Simulation summary

NbCo₂B [Pnma] by DFT-r2SCAN → daylight transmittance at a film thickness of 10 nm 15 %, LSPR quality factor −ε′/ε″ (λ = 633 nm) 0.00, reflectivity R(λ = 633 nm) 60 %, polarization-dependent reflectance difference (633 nm) 8 points, average interband ε2 from 800 to 2500 nm 52.8, volume-normalized absorption cross-section of a small spherical particle in water, averaged over λ = 700–1350 nm 3.12 μm² per μm³
Ca₂La₃N₄ [C2/m] by DFT-r2SCAN → daylight transmittance at a film thickness of 10 nm 58 %, LSPR quality factor −ε′/ε″ (λ = 633 nm) 0.00, reflectivity R(λ = 633 nm) 27 %, polarization-dependent reflectance difference (633 nm) 7 points
Cr3AlB4 [Pmmm] by DFT-r2SCAN → daylight transmittance at a film thickness of 10 nm 24 %, LSPR quality factor −ε′/ε″ (λ = 532 nm) 0.00, reflectivity R(λ = 532 nm) 50 %, polarization-dependent reflectance difference (532 nm) 4 points
bismuth monotelluride [P3̄m1] by DFT-r2SCAN → daylight transmittance at a film thickness of 10 nm 7 %, LSPR quality factor −ε′/ε″ (λ = 633 nm) 0.00, reflectivity R(λ = 633 nm) 71 %, polarization-dependent reflectance difference (633 nm) 1 points
Cu2ZnGeTe3Se [Cm] by r²SCAN+rVV10 → daylight transmittance at a film thickness of 10 nm 53 %, LSPR quality factor −ε′/ε″ (λ = 633 nm) 0.00, reflectivity R(λ = 633 nm) 28 %, polarization-dependent reflectance difference (633 nm) 1 points, average interband ε2 from 800 to 2500 nm 7.3, volume-normalized absorption cross-section of a small spherical particle in water, averaged over λ = 700–1350 nm 4.6 μm² per μm³
CoB [Pnma] by DFT-r2SCAN → daylight transmittance at a film thickness of 10 nm 20 %, LSPR quality factor −ε′/ε″ (λ = 633 nm) 0.08, reflectivity R(λ = 633 nm) 61 %, polarization-dependent reflectance difference (633 nm) 18 points, average interband ε2 from 800 to 2500 nm 41.7, volume-normalized absorption cross-section of a small spherical particle in water, averaged over λ = 700–1350 nm 2.9 μm² per μm³
Ag₃SbSe₄ [I4̄2m] by r²SCAN+rVV10 → daylight transmittance at a film thickness of 10 nm 64 %, LSPR quality factor −ε′/ε″ (λ = 633 nm) 0.00, reflectivity R(λ = 633 nm) 22 %, polarization-dependent reflectance difference (633 nm) 0 points, color coordinate difference a* − b* 7.0
Si₂TeSe [Pm] by r²SCAN+rVV10 → daylight transmittance at a film thickness of 10 nm 14 %, LSPR quality factor −ε′/ε″ (λ = 633 nm) 0.00, reflectivity R(λ = 633 nm) 55 %, polarization-dependent reflectance difference (633 nm) 8 points, average interband ε2 from 800 to 2500 nm 11.4, volume-normalized absorption cross-section of a small spherical particle in water, averaged over λ = 700–1350 nm 2.2 μm² per μm³